Calculated properties

We ran r²SCAN+rVV10 on the reaction O-Ru(EtCp)* + H2 → O-RuH* + EtCpH (co-reactant's ligand exchange; following O-H* + Ru(EtCp)(dmpd) → O-Ru(EtCp)* + Hdmpd; the grafted Ru is bonded to one O and one OH of the surface; dmpd = 2,4-dimethylpentadienyl) on α-cristobalite SiO<sub>2</sub>(101) with 4.9 single Si-OH groups per nm² (1.63 nm² surface cell) (remark: the reference surface relaxed to a lower form; the saddle covers only part of the step) and found that its zero-point energy correction to the activation energy from the adsorbed state is -0.03 eV and its zero-point vibrational energy (ZPVE) correction to the TS energy, relative to the separated reactants is 0.13 eV.
When the gas-phase ion-pair formation e⁻ + Ru(CNMe) → Ru⁺ + CNMe⁻ (as loosely held pieces) + e⁻ (CNMe: methyl isocyanide) is calculated with B2GP-PLYP-D3(BJ)//ωB97X-D3(BJ) (remark: not checked against measurements; an atom's spin-orbit lowering may be too small), the 0 K thermochemical threshold energy is 9.32 eV.
We ran LAK on r²SCAN geometries on a Ga atom (bonded to 5 O at 1.85 to 2.07 Å) in amorphous In-Ga oxide (In:Ga = 1:1) (defect-free, quenched sample 1) (remark: such values missed their lab check; a learned potential made the glass; the sign means little, as η is near 1) and found that its quadrupole interaction constant C_Q of the ⁷¹Ga nucleus is -18.1 MHz.
When a Zn atom (bonded to 4 O; 3.29 Å from the defect) at an O vacancy holding one H (charge +1; as H on metal; the missing O was bonded to 1 In, 1 Ga and 1 Zn; nearest metals Zn at 1.8 Å, Ga at 2.0 Å, In at 2.7 Å, Zn at 3.3 Å and Zn at 3.4 Å) in amorphous phase of In-Ga-Zn-O with 5:1:6 cation stoichiometry is calculated with r²SCAN (remark: such values missed their lab check; a learned potential made the glass), the ⁶⁷Zn NMR quadrupolar coupling parameter C_Q is 43.0 MHz and the asymmetry parameter η of the electric field gradient tensor is 0.53.
We ran PBEsol on r²SCAN geometries on Mg at an Ta site in a-Ta<sub>4</sub>N<sub>5</sub> (average over sites) (remark: not checked against measurements; a learned potential made the glass; only 2 sites gave a value; sites were chosen for an easy hop of the host's atom) and found that its E<sub>m</sub> (hop into adjacent Ta vacancy) is 0.40 eV.
We ran LDA on r²SCAN+rVV10 geometries on a shorted capacitor of polar (Pca21) Hf0.5Zr0.5O2 (001) between Mo(110) electrodes (8 cation planes thick, ordered alloy, bcc Mo strained to fit the film, abrupt single-domain model, polarization counted from cubic fluorite, with 1/2 O added for each outermost cation at its top interface, at the bottom electrode) (remark: the same calculation in r2SCAN+rVV10 missed its lab check; includes any change in the interface's bonding) and found that its n-type Schottky barrier for P away from the electrode relative to P toward it is 0.19 eV.
We ran rev-vdW-DF2 on CH<sub>3</sub>CH(CH<sub>3</sub>)CH<sub>3</sub>* formation via Ta(CH<sub>3</sub>CH(CH<sub>2</sub>)CH<sub>3</sub>)I4* + H* → TaI<sub>4</sub>* + CH<sub>3</sub>CH(CH<sub>3</sub>)CH<sub>3</sub>* on the Al<sub>3</sub>Ta(110) surface terminated by aluminum and found that its Ta-C bond length in the transition state (breaking bond) is 2.44 Å, its d(C–H) at the transition state for the incipient bond is 1.50 Å, its magnitude of the imaginary frequency at the transition state in the rigid-slab approximation is 752 cm⁻¹, its net Bader charge of the adsorbate at the transition state is -1.59 e and its ZPE correction to the forward barrier is 0.04 eV.
We ran detailed balance with unit sticking on rev-vdW-DF2 on CH3CHCH2 adsorbed on Ru(0001) (remark: this method missed its lab check on binding energies) and found that its log10 k<sub>des</sub>(200 °C) in s⁻¹ is 2.0, its log10 k<sub>des</sub>(300 °C) in s⁻¹ is 4.7 and its log10 k<sub>des</sub>(400 °C) in s⁻¹ is 6.6.
We ran ωB97X-D3(BJ) on gaseous SiHBr2I⁺ (doublet, cation of: dibromoiodosilane) and found that its widest Br–Si–H angle is 117 deg, its smallest angle subtended at silicon by its bromine and iodine neighbours is 82 deg, its widest Br–Si–I angle is 114 deg and its H–Si–I valence angle is 110 deg.
When Sc,F-codoped polar orthorhombic ZrO<sub>2</sub> (Pca2₁) with Sc on 6.25% of cation sites and F on 3.12% of anion sites (no applied stress, one quasirandom Zr<sub>30</sub>Sc<sub>2</sub>O<sub>62</sub>F<sub>2</sub> supercell, single-domain homogeneous reversal by way of the T phase (P4_2/nmc)) is calculated with r²SCAN (remark: the same calculation in r2SCAN+rVV10 missed its lab check; real films switch at far lower fields), the ideal coercive field from the steepest point of the switching energy profile, forward is 11.6 MV/cm and the intrinsic E<sub>c</sub> from the steepest slope of the path (backward) is 10.0 MV/cm.
When the reaction CH<sub>3</sub>C(O)CC(CH)O* + O* → CH<sub>2</sub>C(O)CC(CH)O* + OH* on the Ir(211) surface is calculated with harmonic transition-state theory on r²SCAN+rVV10//rev-vdW-DF2 (remark: the same calculation in rev-vdW-DF2 missed its lab check on barriers), the common logarithm of the rate constant of the forward reaction in s⁻¹ per site, at 200 °C and unit coverages is -0.5, the common logarithm of the rate constant of the forward reaction in s⁻¹ per site, at 300 °C and unit coverages is 1.8, the common logarithm of the rate constant of the forward reaction in s⁻¹ per site, at 400 °C and unit coverages is 3.4 and the log10 of the reverse rate constant in s⁻¹ at 300 °C, per site at unit coverages is 0.8.
We ran harmonic transition-state theory on RPBE//rev-vdW-DF2 on the reaction chain-C6* → CCCCC* + C* on Co/Si-terminated CoSi(100) (chain-C6: a chain of bare carbon atoms) (remark: the barrier may be far too high, as the path may not begin at the reactant's lowest pose) and found that its log₁₀ of the forward rate constant k<sub>f</sub> (s⁻¹) at 200 °C is -8.9, its log₁₀ of the forward rate constant k<sub>f</sub> (s⁻¹) at 300 °C is -5.2 and its log₁₀ of the forward rate constant k<sub>f</sub> (s⁻¹) at 400 °C is -2.7.